Simulation summary

CuO3Y(010) surface in No. 57, 6.1 Å slab | DFT (r2SCAN) | CBM depth below vacuum 4.9 eV
Ta2AuAl in P4mm, (110) surface, 10.1 Å film | HSEsol (remark: doubtful: it includes the strain energy of another functional's geometry) | γ_surf 2.2 J m-2
Se6SnSr5(010) surface in No. 12, 13.1 Å slab | DFT (PBEsol) | γ_surf 0.7 J m-2
Mo2Nb in No. 139 | PET-OMat-S (machine-learned potential) | bulk modulus B 226 GPa
tetragonal O3SrTi in No. 140, Pd at the Ti position, 1 out of 8 | optB88-vdW (remark: doubtful: it includes the strain energy of another functional's geometry) | substitution energy E_sub 8.8 eV
HfNb2Si2 in P4/mbm, (100) surface, 13.6 Å film | HISS+SOC | calculated band-gap energy 0.0 eV
CoFe4NiPd2 in No. 123 | DFT (r2SCAN) | DOS within ~0.4 eV of EF 0.712 states/eV per atom | electron spin polarization in an energy window around EF -65.15 % | maximum spin magnetic moment on a single atom 3.135 μB
BiS18Sb3Si6 in No. 143 | DFT (r2SCAN) | effective mass of electrons 0.86 m₀
CdMgTe2 in No. 12, neutral antisite Mg on the Cd sublattice, 48 atoms/cell | GAM (remark: doubtful: the average over energy may be far from the value at the Fermi level itself, and can even change the other way) | DOS within ~0.4 eV of EF 0.336 states/eV per atom
CaGa2Pt2, (100) film, roughly 8 angstroms thick, using the ordered phase's crystallographic axes, outermost calcium atoms replaced by europium | DFT (PBEsol) | work function 3.9 eV
Cl5Cs2Tl in No. 107, neutral Tl-site vacancy, 32 atoms/cell | DSH | calculated E_LUMO − E_HOMO 3.149 eV | net spin magnetic moment per cell 1 μB | maximum spin magnetic moment on a single atom 0.305 μB
trirutile O6Ta2V, Cu at the Ta position, 1 out of 8 | DFT (r2SCAN) (remark: not the ground state) | net spin magnetic moment per cell 8 μB | maximum spin magnetic moment on a single atom 1.857 μB